{"compound": "SrLa12Sn2TcO24", "space_group": "P-1", "method": "r²SCAN", "bulk modulus [GPa]": 114}
{"compound": "CsTl3F4", "space_group": "Pm", "method": "DD-RSH-CAM with spin-orbit coupling", "offset of the lowest direct gap above the band gap calculated with DD-RSH-CAM [eV]": 0.04}
{"compound": "Sr4Zr3O10", "space_group": "Pbca", "method": "r²SCAN", "G-modulus [GPa]": 73, "tensile modulus [GPa]": 187}
{"compound": "Li5AlH2F6", "space_group": "P4332", "method": "harmonic phonons in HSE06 (as a correction to r2SCAN's)", "HSE06 frequency of the softest zone-centre optic mode (negative when imaginary) [cm⁻¹]": 98, "HSE06 hybrid-functional frequency of the top Gamma-point mode excluding the LO shift [cm⁻¹]": 1168, "phonon ω_min over cell-doubling q (HSE06, < 0 if imaginary) [cm⁻¹]": 71, "wavenumber of the largest imaginary mode at the HSE06 level (written as negative, 0 if absent) [cm⁻¹]": 0, "highest HSE06 phonon frequency [cm⁻¹]": 1203, "HSE06 mean phonon frequency ⟨ω⟩ [cm⁻¹]": 428}
{"compound": "YCu2ScSe4", "space_group": "P3m1", "system": "Cu vacancy", "method": "the study of a defect (r2SCAN, against HSE06's band edges)", "defect formation energy at mid-gap under the most favorable growth conditions [eV]": -0.27}
{"compound": "Zr5Pd5Cu2Au8(10-2) slab", "space_group": "P2/c", "method": "r²SCAN", "surface formation energy [J/m²]": 1.67}
{"compound": "rubidium perchlorate(10-10) slab", "space_group": "P6222", "method": "r2SCAN+rVV10", "ionisation potential from a semi-local functional [eV]": 7.63, "EA (semi-local DFT) [eV]": 1.30}
{"compound": "K2Mg2AsP", "space_group": "Pmna", "method": "HSE", "computed smallest valence-to-conduction band separation at the same k-point [eV]": 2.21, "computed band gap with SOC [eV]": 2.11, "volumetric mass density [g/cm^3]": 2.48, "formation energy with respect to competing phases [meV atom⁻¹]": 1}
{"compound": "Sc9Hg4B16", "space_group": "P-6m2", "method": "r²SCAN", "area-averaged γ of the equilibrium crystal shape (ECS) [J/m²]": 0.80, "largest {hkl} Wulff area fraction [%]": 74, "flatness of the minimum-surface-energy crystal shape": 5.8, "elongation ratio of the Wulff shape": 1, "equilibrium morphology sphericity": 0.58, "energy of formation of a 5 nm nanocrystal [eV per atom]": -0.640}
{"compound": "AlRhO3(0001) slab", "space_group": "R-3", "method": "r²SCAN", "remark": "on (0001), C next to Al, H to Al and O", "dissociation barrier of adsorbed CH4 (r2SCAN) [eV]": 1.13}
{"compound": "Li3IrPd4Cd4In4(001) slab", "space_group": "P4/mmm", "method": "RPBE", "remark": "relaxed again to a volume 8% larger than its try's", "DFT-RPBE adsorption energy E_ads of C [eV]": 3.90}
{"compound": "TlTaO4", "space_group": "P2/c", "method": "r²SCAN", "G-modulus [GPa]": 54, "tensile modulus [GPa]": 145}